{"formula": "dissociative ionization of gaseous C4F10 by electron impact to give rearranged CF3CFCF2CF3⁺, neutral F and 2 outgoing electrons", "case": "parent molecule: decafluorobutane", "xc": "B2GP-PLYP-D3(BJ)//ωB97X-D3(BJ)", "remark": "this method's mean absolute error is over its lab check's limit", "0 K thermochemical threshold energy [eV]": 14.29}
{"formula": "gas-phase dissociative electron attachment e⁻ + PtMe3(OH) → PtMe2(OH)⁻ + CH3", "xc": "ωB97M-V//ωB97X-D3(BJ)", "remark": "not checked against measurements", "0 K thermochemical threshold energy [eV]": -0.17}
{"formula": "electron-induced cleavage of a free GaF(NH2) molecule into neutral GaF, the NH2⁺ fragment ion and 2 outgoing electrons", "xc": "CCSD(T)//ωB97X-D3(BJ)", "remark": "not checked against measurements", "0 K thermochemical threshold energy [eV]": 12.32}
{"formula": "the gas-phase ion-pair formation e⁻ + Ru(allyl)2(CO) → Ru(allyl)2⁻ + CO⁺ + e⁻", "xc": "PBE0-D3(BJ)//ωB97X-D3(BJ)", "remark": "not checked against measurements", "0 K thermochemical threshold energy [eV]": 14.92}
{"formula": "appearance of Cl⁺ from gaseous HfOCl2 under electron impact (co-products: HfOCl + 2 e⁻)", "xc": "r²SCAN-D4//ωB97X-D3(BJ)", "remark": "not checked against measurements", "0 K thermochemical threshold energy [eV]": 17.99}
{"formula": "the gas-phase dissociative electron attachment e⁻ + SiOBr2 → SiOBr⁻ + Br", "xc": "r²SCAN-D4//ωB97X-D3(BJ)", "remark": "not checked against measurements", "0 K thermochemical threshold energy [eV]": 0.49}
{"formula": "appearance of Cl⁺ from gaseous NbF2Cl under electron impact (co-products: NbF2 + 2 e⁻)", "xc": "B2GP-PLYP-D3(BJ)//ωB97X-D3(BJ)", "remark": "not checked against measurements", "0 K thermochemical threshold energy [eV]": 17.26}
{"formula": "gas-phase dissociative ionization e⁻ + GeMe3Cl → GeMe3 + Cl⁺ + 2 e⁻", "xc": "CCSD(T)//ωB97X-D3(BJ)", "remark": "not checked against measurements", "0 K thermochemical threshold energy [eV]": 17.40}
{"formula": "gas-phase dissociative electron attachment e⁻ + MoCl3(NCMe)2 → MoCl2(NCMe)2 + Cl⁻", "case": "NCMe: acetonitrile", "xc": "ωB97M-V//ωB97X-D3(BJ)", "remark": "not checked against measurements", "0 K thermochemical threshold energy [eV]": -0.18}
{"formula": "gas-phase dissociative electron attachment e⁻ + SiF2(OMe) → SiF2 + OCH3⁻", "xc": "ωB97M-V//ωB97X-D3(BJ)", "remark": "not checked against measurements", "0 K thermochemical threshold energy [eV]": 1.15}
{"formula": "gas-phase dissociative ionization e⁻ + Si(NMe2)2(NEtMe) → Si(NMe2)2 + NEtMe⁺ (rearranged) + 2 e⁻", "xc": "PBE0-D3(BJ)//ωB97X-D3(BJ)", "remark": "not checked against measurements", "0 K thermochemical threshold energy [eV]": 7.29}
{"formula": "gas-phase dissociative ionization e⁻ + MeOH → CH3⁺ + OH + 2 e⁻", "case": "parent molecule: methanol", "xc": "CCSD(T)//ωB97X-D3(BJ)", "0 K thermochemical threshold energy [eV]": 13.67}
{"formula": "dissociative electron capture by gaseous GaH(NH3) to give Ga(NH3) + H⁻", "xc": "PBE0-D3(BJ)//ωB97X-D3(BJ)", "remark": "not checked against measurements", "0 K thermochemical threshold energy [eV]": 2.13}
{"formula": "the gas-phase ion-pair formation e⁻ + GaMe3(OH2) → GaMe3⁻ + H2O⁺ + e⁻", "xc": "PBE0-D3(BJ)//ωB97X-D3(BJ)", "remark": "not checked against measurements", "0 K thermochemical threshold energy [eV]": 12.89}
{"formula": "gas-phase DEA pathway of Mo(CO)3 with Mo(CO)2⁻ as the ionic fragment and CO as the neutral fragment", "xc": "ωB97M-V//ωB97X-D3(BJ)", "remark": "not checked against measurements", "0 K thermochemical threshold energy [eV]": 1.28}
{"formula": "appearance of Cl⁺ from gaseous TaHCl2 under electron impact (co-products: TaHCl + 2 e⁻)", "xc": "CCSD(T)//ωB97X-D3(BJ)", "remark": "not checked against measurements; a ground state's spin is unsure", "0 K thermochemical threshold energy [eV]": 18.17}
{"formula": "the gas-phase ion-pair formation e⁻ + AlCl(OSiMe3) → AlCl⁻ + OSiMe3⁺ (rearranged) + e⁻", "xc": "B2GP-PLYP-D3(BJ)//ωB97X-D3(BJ)", "remark": "not checked against measurements", "0 K thermochemical threshold energy [eV]": 9.61}
{"formula": "electron-induced heterolytic dissociation CoCl(CO) → CoCl⁻ + CO⁺ in the gas phase", "xc": "CCSD(T)//ωB97X-D3(BJ)", "remark": "not checked against measurements", "0 K thermochemical threshold energy [eV]": 14.44}
{"formula": "gas-phase dissociative electron attachment e⁻ + AlMe(O2CH) → Al(O2CH)⁻ (rearranged) + CH3", "xc": "CCSD(T)//ωB97X-D3(BJ)", "remark": "not checked against measurements", "0 K thermochemical threshold energy [eV]": 1.71}
{"formula": "H-loss channel forming SiH3NSiH2⁻ in DEA to gaseous NSi2H6", "case": "parent molecule: disilylaminyl radical", "xc": "B2GP-PLYP-D3(BJ)//ωB97X-D3(BJ)", "remark": "not checked against measurements", "0 K thermochemical threshold energy [eV]": 0.67}
{"formula": "gas-phase dissociative ionization e⁻ + Zn(CH2tBu)Cl → ZnCl + CH2tBu⁺ (rearranged) + 2 e⁻", "xc": "B2GP-PLYP-D3(BJ)//ωB97X-D3(BJ)", "remark": "not checked against measurements", "0 K thermochemical threshold energy [eV]": 9.52}
{"formula": "gas-phase dissociative ionization e⁻ + HfCp2(NH2)2 → HfCp(NH2)2⁺ + Cp + 2 e⁻", "xc": "PBE0-D3(BJ)//ωB97X-D3(BJ)", "remark": "not checked against measurements", "0 K thermochemical threshold energy [eV]": 9.35}
{"formula": "F-loss channel forming SOF⁻ in DEA to gaseous SOF2", "xc": "ωB97M-V//ωB97X-D3(BJ)", "remark": "not checked against measurements", "0 K thermochemical threshold energy [eV]": 2.68}
{"formula": "gas-phase dissociative ionization e⁻ + Ir(allyl)(CO)3 → Ir(CO)3⁺ + allyl + 2 e⁻", "xc": "PBE0-D3(BJ)//ωB97X-D3(BJ)", "remark": "not checked against measurements", "0 K thermochemical threshold energy [eV]": 10.56}
{"formula": "the gas-phase dissociative electron attachment e⁻ + AlCl2(AsH3) → AlCl(AsH3)⁻ + Cl", "xc": "PBE0-D3(BJ)//ωB97X-D3(BJ)", "remark": "not checked against measurements", "0 K thermochemical threshold energy [eV]": 3.04}
{"formula": "gas-phase dissociative ionization e⁻ + GaBr3(OMe2) → GaBr2(OMe2) + Br⁺ + 2 e⁻", "xc": "r²SCAN-D4//ωB97X-D3(BJ)", "remark": "not checked against measurements", "0 K thermochemical threshold energy [eV]": 15.53}
{"formula": "gas-phase dissociative ionization e⁻ + BMe2(AsH3) → BMe(AsH3)⁺ + CH3 + 2 e⁻", "xc": "PBE0-D3(BJ)//ωB97X-D3(BJ)", "remark": "not checked against measurements; the neutral has a lower form", "0 K thermochemical threshold energy [eV]": 10.13}
{"formula": "appearance of Cl⁺ from gaseous AlCl(PH3) under electron impact (co-products: Al(PH3) + 2 e⁻)", "xc": "r²SCAN-D4//ωB97X-D3(BJ)", "remark": "not checked against measurements", "0 K thermochemical threshold energy [eV]": 17.84}
{"formula": "the gas-phase dissociative electron attachment e⁻ + InMe2(CF3) → InMe(CF3) + CH3⁻", "xc": "ωB97M-V//ωB97X-D3(BJ)", "remark": "not checked against measurements", "0 K thermochemical threshold energy [eV]": 2.70}
{"formula": "e + PH2Cl → Cl + PH2+ + 2e (dissociative ionization, gas phase)", "xc": "CCSD(T)//ωB97X-D3(BJ)", "remark": "not checked against measurements", "0 K thermochemical threshold energy [eV]": 13.04}
{"formula": "dissociative electron capture by gaseous LaF3 to give LaF2 + F⁻", "xc": "PBE0-D3(BJ)//ωB97X-D3(BJ)", "remark": "not checked against measurements", "0 K thermochemical threshold energy [eV]": 3.29}
{"formula": "gas-phase dissociative ionization e⁻ + Al(CH2tBu)Cl2 → Al(CH2tBu)Cl⁺ + Cl + 2 e⁻", "xc": "PBE0-D3(BJ)//ωB97X-D3(BJ)", "remark": "not checked against measurements", "0 K thermochemical threshold energy [eV]": 11.36}